With ωB97M-V//r2SCAN+rVV10, we obtain for the reaction [C5H7O2]* + Ti(NMe2)4 → NMe2* + [C5H7O2]Ti(NMe2)3 (Ti(NMe2)4 = tetrakis(dimethylamido)titanium) at a full inhibitor layer of acetylacetone (enol) (bound by Hacac + NH2* → C5H7O2* + NH3; 3.4 per nm²) on NH2/NH-terminated amorphous Si3N4 (4.3 NH2/nm², 4.3 NH/nm²) (simulation cell cross-section 1.16 nm²) (remark: not checked against measurements; from a constrained structure, not a true saddle; its edge-sharing tetrahedra may be unusually reactive; one patch of a glass that a learned potential made; the slab has a lower form) an apparent activation energy relative to the separated reactants of 4.61 eV and an activation energy Ea referenced to the adsorbed state of 5.43 eV.
With r2SCAN+rVV10, we obtain for an O vacancy near the interface of an amorphous HfO2 layer on a WSe2 monolayer (3-coordinated site (all Hf) in amorphous HfO2, 1.5 Å away from interface 2) (remark: one site in one model; a nearby site is lower; a lower state of another sort isn't counted; a lower structure may be missing; the same calculation in HSE06 missed its lab check) a spacing of the (q/q−1) and (q+1/q) charge transition levels, U_eff = ε(q/q−1) − ε(q+1/q), at q = +1 of 0.15 eV.
Calculations on the aqueous equilibrium [Ni(NH3)3(H2O)3]²⁺ ⇌ [Ni(NH3)3(OH)(H2O)2]⁺ + H⁺ with r2SCAN-D4/SMD//B3LYP-D4 with 12 explicit outer waters (remark: the same calculation in ωB97M-V/SMD missed its lab check; the method's mean absolute error on like measurements is 2.6 log units) yield a −log Ka at 25 °C of 7.2.
Calculations on SiF4 adsorbed on Ge(100)-(2×1), with one H on each dimer atom (coverage 0.78 per nm², intact) with ωB97M-V//r2SCAN+rVV10 (remark: not checked against measurements) yield an adsorption energy, defined as E(adsorbate/surface) − E(surface) − E(free adsorbate) of -0.28 eV.
Calculations on the reaction Rh(acac)(CO)* → Rh(CO)* + acac* on Rh(111) (acac: acetylacetonate) with optB88-vdW//rev-vdW-DF2 (remark: the same calculation in rev-vdW-DF2 missed its lab check) yield an activation energy from the adsorbed reactant of 0.94 eV.
With collision-limit rate theory on r2SCAN-D4//ωB97X-D3(BJ), we obtain for the vapor-phase ligand metathesis of AlH(CH3)2 with Zn(C2H5)2 giving Al(C2H5)(CH3)2 and ZnH(C2H5) (remark: not checked against measurements; no saddle was found, and the real rate may be far lower) an upper limit to log₁₀ k at 100 °C (high-pressure limit, k in cm³ molecule⁻¹ s⁻¹) of -9.5, an upper limit to log₁₀ k at 200 °C (high-pressure limit, k in cm³ molecule⁻¹ s⁻¹) of -9.4, an upper limit to log₁₀ k at 300 °C (high-pressure limit, k in cm³ molecule⁻¹ s⁻¹) of -9.4 and an upper limit to log₁₀ k at 400 °C (high-pressure limit, k in cm³ molecule⁻¹ s⁻¹) of -9.3.
With ωB97M-V//r2SCAN+rVV10, we obtain for the reaction Al(NH2)3* → Al vacancy + Al(NH2)3(g) at a top Al atom (originally bonded to 5 F) on α-AlF3(01-12) at its fivefold site (1.92 nm² cell) (remark: not checked against measurements; a state may be metastable) an E_des of the etch product of 5.65 eV.
Calculations on an O atom (of a hydroxyl; neighbours Ga at 1.85 Å (which has 4 O), Zn at 1.99 Å (4 O); H at 0.975 Å; 0.98 Å from the defect) at an O vacancy holding two H (charge +2; as one H on metal and a hydroxyl; the missing O was bonded to 1 In, 1 Ga and 2 Zn; nearest metals Ga at 1.8 Å, In at 2.1 Å, Zn at 2.4 Å, Zn at 2.5 Å and In at 3.5 Å) in amorphous InGaZnO4 (cooled at 270 K/ps) with r2SCAN ΔSCF (remark: a learned potential made the glass; without the cell's charged background, about 0.2 eV higher per unit of positive charge) yield an O 1s XPS binding energy shift vs. the mean over O atoms in the defect-free film of 2.00 eV.